First-principles data

- Pt₃TeSSe₄ [Cm]: DFT (r2SCAN) (remark: doubtful: it includes the strain energy of another functional's geometry) ΔEf -0.43 eV atom⁻¹
- Ga₂PCl [R3m]: rev-vdW-DF2 ΔEf -0.39 eV atom⁻¹
- GaSbP₂ [P4̄m2]: MACE-MPA-0 (machine-learned potential) ΔEf 0.02 eV atom⁻¹
- Fe4TeSO12 [Cmmm]: DFT-PBEsol ΔEf -1.12 eV atom⁻¹
- intermetallic AgInSn [P3m1]: DFT-PBEsol ΔEf 0.03 eV atom⁻¹
- zinc germanium diarsenide (ZnGeAs₂) [P4̄m2]: SevenNet-0 (machine-learned potential) ΔEf -0.17 eV atom⁻¹; vs lab value: ZnGeAs2 (I-42d): formation enthalpy = -73.2 kJ/mol
- La₂MnSiO₆ [P4/mmm]: DFT-PBEsol ΔEf -2.86 eV atom⁻¹
- Hf2ZrSiO8 [I-4m2]: DFT-PBEsol ΔEf -3.27 eV atom⁻¹
- Na₃CaYSe₄ (sodium calcium yttrium selenide) [P4̄3m]: DFT-PBEsol ΔEf -1.23 eV atom⁻¹
- PtPd₂CoSi₄ (platinum palladium cobalt silicide) [Pm]: LAK (remark: doubtful: it includes the strain energy of another functional's geometry) ΔEf -0.35 eV atom⁻¹
- In₂GaSbAs₂ [Imm2]: PET-OMat-S (machine-learned potential) ΔEf -0.21 eV atom⁻¹
- wurtzite indium(III) phosphide [P6₃mc]: DFT (LDA) ΔEf -0.21 eV atom⁻¹; vs lab value: InP (F-43m): formation enthalpy = -88.7 kJ/mol (298 K)
- AgFeTiO₄ (silver iron titanium oxide) [Imma]: PBE+U ΔEf -2.08 eV atom⁻¹
- PbTi₂ZrS₆ (lead titanium zirconium sulfide) [P4/mmm]: PET-OMAD-S (machine-learned potential) ΔEf -0.86 eV atom⁻¹
- intermetallic LaSn₂ [Cmce]: PBE+D3(BJ) ΔEf -0.58 eV atom⁻¹
- RuCoPtSi₆ (ruthenium cobalt platinum silicide) [Imm2]: DFT-PBEsol ΔEf -0.46 eV atom⁻¹
- lithium bismuthate (LiBiO₃) [R3̄c]: DFT (r2SCAN) ΔEf -1.31 eV atom⁻¹
- LuNi2B2Si [I4/mmm]: DFT-PBEsol ΔEf -0.16 eV atom⁻¹
- Sn5S8Se2 [P-3m1], P-3m1 order with 10% unlike pairs: DFT (LDA) ΔEf -0.49 eV atom⁻¹
- GaInN₂ (gallium indium nitride) [R3̄m]: PET-MAD-S 1.6 (machine-learned potential) ΔEf -0.02 eV atom⁻¹
- NaBBr₄ [Cmcm]: r²SCAN+D3(BJ) (remark: doubtful: it includes the strain energy of another functional's geometry) ΔEf -1.13 eV atom⁻¹
- Hf2CrN3 [C2/c]: MACE-MPA-0 (machine-learned potential) ΔEf -1.33 eV atom⁻¹
- Hf₃TiO₈ (hafnium titanium oxide) [Amm2]: PW91 (remark: doubtful: it includes the strain energy of another functional's geometry) ΔEf -3.32 eV atom⁻¹
- Re₂AlB₂ (rhenium aluminum boride) [Cmmm]: DFT (r2SCAN) (remark: doubtful: it includes the strain energy of another functional's geometry) ΔEf -0.25 eV atom⁻¹
- InSc₂Al₃N₆ (indium scandium aluminum nitride) [Amm2]: DFT-PBEsol ΔEf -1.20 eV atom⁻¹
- In₅AlP₂As₄ [Cm]: PET-OMAD-S+D3(BJ) (machine-learned potential) ΔEf -0.17 eV atom⁻¹
- LT-TiPtGe: DFT (LDA) ΔEf -0.91 eV atom⁻¹
- Sc₂InBN₄ [P4/mmm]: DFT-PBEsol ΔEf -0.60 eV atom⁻¹
- Mn₆AuAlC₂ (manganese gold aluminum carbide) [P4/mmm]: DFT-PBE ΔEf -0.14 eV atom⁻¹
- Zn₃In₂S₆ (zinc indium sulfide) [P3m1]: PET-OMat-S (machine-learned potential) (remark: doubtful: it includes the strain energy of another functional's geometry) ΔEf -0.63 eV atom⁻¹
- PbCaF₄ (lead calcium fluoride) [R3̄m]: DFT-PBEsol ΔEf -3.14 eV atom⁻¹
- intermetallic AuZr₂ [I4/mmm]: rev-vdW-DF2 (remark: doubtful: it includes the strain energy of another functional's geometry) ΔEf -0.44 eV atom⁻¹